Nb5Hf (#12) by DFT (PBEsol) => volume per atom 18.1 Å^3/atom
KIrS2 (#160), +1.5% strain applied along the [0001] axis by r2SCAN meta-GGA => volume per atom 20.4 Å^3/atom
Hg2As3Br (#15) by DFT (PBEsol) => volume per atom 25.1 Å^3/atom
K2AgRhF6 (Fm-3m) by SevenNet-0 (machine-learned potential) => volume per atom 16.8 Å^3/atom
HfZrMo2 (#123) by r2SCAN meta-GGA => volume per atom 18.3 Å^3/atom
MgSbS (#31) by GAM => volume per atom 24.2 Å^3/atom
KCd2InSe2S2 (#42) by r2SCAN meta-GGA => volume per atom 28.8 Å^3/atom
InPOTeSe2 (#1) by DFT (PBEsol) => volume per atom 26.1 Å^3/atom
Ga2Al5P4Sb3 (#160), ε_biax = +4.5% in the (11-20) plane by DFT-LDA => volume per atom 24.9 Å^3/atom
Y2Pt2Cu (Immm) by HSE06 hybrid DFT => volume per atom 20.2 Å^3/atom
rock-salt magnesium selenide, -3% strain applied along the [111] axis by PBEsol+D3 => volume per atom 19.5 Å^3/atom
PtGe3S4Se2Te2 (P1) by rVV10 => volume per atom 23.1 Å^3/atom